Calculated properties

When Te on O's site in monoclinic HfO2 in P21/c (charge -1, spin 1/2, on the O site with 3 Hf at a mean 2.08 Å, about C1 symmetry, nucleus: Hf with 7 O at 2.05 to 2.28 Å, 5.45 Å from the atom with the most spin) is calculated with DD-PBE0 on HSE06 geometries (remark: hardly checked against measurements for such a metal; the orbital term is left out, and may be large; the isotropic part lacks core polarization), the isotropic component of the ¹⁷⁷Hf hyperfine tensor is 8.98 MHz and the dipolar ¹⁷⁷Hf hyperfine coupling constant T (A∥ = a_iso + 2T) is -0.25 MHz. When the complex formed by substitutional Ge on the La site and substitutional Ge on the La site in A-type lanthanum oxide (charge-state-specific ground-state geometry) is calculated with DD-r²SCAN (remark: its two charges lie on unlike sites or axes; not checked against measurements), the (0/2-) defect level above the top of the valence band is 4.15 eV, the dε(0/-2)/dP, referenced to the VBM is 51 meV/GPa and the shift per unit pressure of the (0/-2) trap depth measured from the conduction band edge, EC − ET is -48 meV/GPa. When an ordered monolayer of the sulfonic acid C6H6O3S (R-SO3H → RSO3* + H*, R = phenyl, H* on a surface anion) on uncoated AlN(101̄0) substrate (2.59 × 10¹⁴ molecules/cm², 2 per cell) is calculated with rev-vdW-DF2 (remark: this kind of calculation missed its lab check; such tilts were far too large), the avg. tail tilt vs. surface normal is 59.5 degrees. We ran PBE0-D3(BJ)/SMD//B3LYP-D4 on Ta-O bond breaking by acid hydrolysis (H₃O⁺, aqueous) in the TaO(OH)₂-OTaO(OH)₂ cluster model of Ta₂O₅ (4 more waters included explicitly, 1 mol dm⁻³ etchant, proceeds by hydrolysis) (remark: this method missed its lab check; includes the metal's uptake of water; the metal may hold too few waters; forms with a further bridge, which can be much lower, were left out) and found that its G_rel of the reactant complex (RC) at 25 °C, with the infinitely separated reactants set to zero is -87.9 kJ mol⁻¹, its Gibbs energy of activation Δ‡G from separated reactants (tantalum–oxygen bond cleavage, T = 25 °C) is -29.4 kJ mol⁻¹ and its ΔG of the product complex vs. separated reactants (25 °C) is -49.8 kJ mol⁻¹. When a Zn atom (bonded to 5 O; 3.39 Å from the defect) at an O vacancy (charge +2; the missing O was bonded to 1 In and 2 Zn; nearest metals Zn at 2.0 Å, In at 2.2 Å, Zn at 2.4 Å, Ga at 2.7 Å and Ga at 2.7 Å) in amorphous InGaZnO₄ is calculated with r²SCAN (remark: not checked against measurements; a learned potential made the glass; without the cell's charged background, about 0.2 eV higher per unit of positive charge; with the core hole its sign may differ), the Zn 1s binding energy shift in the initial-state approximation, relative to the Zn mean in the pristine film is -0.13 eV and the ΔEB(Zn 1s, initial state) with respect to the same site in the defect-free cell is -0.16 eV. We ran RPBE ΔSCF on r²SCAN+rVV10 geometries on a C atom (in CH3; bonded to 3 H, and to 2 Rh of the surface; one of 2 alike) of reacted SiMe3(NHSiMe3) (split into C4H13NSi2 (on Rh) and 2 × CH3 (on Rh)) on clean Rh(111) (coverage 1.01 × 10¹⁴ cm⁻²) (remark: not checked against measurements; other products may be lower) and found that its core-level C 1s binding-energy shift (relative to C bonded to 3 H and Si in gaseous SiMe3(NHSiMe3), after adding the adsorbate-free surface's work function) is -0.56 eV. We ran RPBE on the Σ7(321)[1̄11] symmetric tilt GB of CsCl-type RuAl with Co replacing Al (with 1.0 solute atoms per square nanometre) (remark: not checked against measurements) and found that its E_seg at the most stable site vs. the same site type in bulk RuAl (negative if bound) is -0.44 eV. When Nb at the (112̄3)[11̄00] symmetric tilt grain boundary of hcp Ru (Ru substitutional site, 2.6 Å off the boundary plane, 1 solute/0.83 nm²) is calculated with r²SCAN (remark: this method missed its lab check), the solute binding energy relative to a substitutional site in bulk Ru, negative if bound is -0.13 eV. We ran r²SCAN molecular dynamics on one impact of a neutral 5 eV O atom on rearranged form of amorphous SiO2 with F (incident along the normal, on a line that passes 0.56 Å from F 1.4 Å below the top and 0.92 Å from Si 2.3 Å below the top, slab at 0 K, depths below the host's highest atom, negative above it) (remark: one trajectory, not a mean; a learned potential made the glass) and found that its projectile depth in the 1.2 fs snapshot is -1.40 Å, its projectile depth in the 9.3 fs snapshot is -0.78 Å, its projectile depth in the 17.8 fs snapshot is -0.15 Å, its projectile depth in the 32.7 fs snapshot is 0.53 Å, its projectile depth in the 47.7 fs snapshot is 1.14 Å and its projectile depth in the 64 fs snapshot is 1.38 Å. We ran ωB97X-D3(BJ) on gaseous VCp(OH)⁻ (quintet, anion of: (cyclopentadienyl)(hydroxo)vanadium) (remark: the ion is at best metastable) and found that its zero-point energy correction is 2.610 eV. We ran HSE on Si on Hf's site near the interface of orthorhombic Hf0.5Zr0.5O2(100) on amorphous SiO2 (6.3 Å into the orthorhombic Hf0.5Zr0.5O2 from interface 1, at a site bonded to 7 O) (remark: one site in one model; this method missed its lab check) and found that its defect charge transition energy (0/-2) above the valence band edge of orthorhombic Hf₀.₅Zr₀.₅O₂ is 5.01 eV, its thermodynamic (0/-2) charge-state transition level below the CB minimum of orthorhombic-phase Hf₀.₅Zr₀.₅O₂ is 0.55 eV, its (0/-2) charge transition level above the a-SiO₂ VBM is 5.67 eV and its (0/-2) charge transition level below the CBM of amorphous SiO₂ is 1.80 eV. When an ordered monolayer of the phosphonic acid C18H39O3P (R-PO(OH)2 → RPO3H* + H*, R = octadecyl, H* on a surface anion) on clean rutile TiO₂ (110) surface (2.61 × 10¹⁴ molecules/cm², 1 per cell) is calculated with rev-vdW-DF2 (remark: this kind of calculation missed its lab check; sensitive to the slab's thickness), the molecular layer thickness, taken as the vertical distance from the uncoated surface's top atom to the layer's top atom, H not counted is 12.8 Å. We ran LAK on r²SCAN geometries on an O atom (bonded to 1 In and 2 Ga; 3.08 Å from the defect) at an O vacancy holding one H (charge -1; as H on metal; the missing O was bonded to 1 In, 1 Ga and 1 Zn; nearest metals Ga at 1.6 Å, Zn at 1.7 Å, In at 2.5 Å, Zn at 3.2 Å and Ga at 3.2 Å) in amorphous oxide with a metal composition of In:Ga:Zn = 1:2:1 (remark: such values missed their lab check; a learned potential made the glass; metals trap two of the electrons, and in HSE06 such forms are almost never as stable as charge +1) and found that its NQCC C_Q for ¹⁷O is 5.42 MHz. We ran PBEsol ΔSCF on r²SCAN+rVV10 geometries on a Si atom (bonded to 2 H, and to O of the surface) of intact adsorbed SiH2 on Si(100)-(2×1), with one OH and one H on each dimer, and every OH on the same side of the row (coverage 0.85 per nm²) (remark: not checked against measurements; the surface is metastable, as it has a lower form; at best metastable, as a reacted form is lower) and found that its Si 2p3/2 chemical shift referenced to the silicon atom bonded to 2 H in the free SiH₂ molecule is -3.96 eV. We ran binary-encounter-Bethe (BEB) theory on Hartree-Fock orbitals with an ωB97M-V threshold on gaseous SnCl3(NC4H8) (name: trichloro(pyrrolidino)tin) (remark: this method missed its lab check) and found that its maximum total electron ionization cross section σ_max is 23.4 Å². We ran ωB97X-D3(BJ) on CrO₂Cl₂ + AlH(CH₃)₂ → CrH(O)₂Cl + Al(CH₃)₂Cl (gas-phase ligand exchange) and found that its ΔSTS (298 K, 1 bar, singlet, step 1 of 2, vs. separated reactants) is -168.9 J/(mol K) and its zero-point correction to the barrier measured from the separated reactants for step 1 of 2 on the singlet pathway is 4.5 kJ mol⁻¹.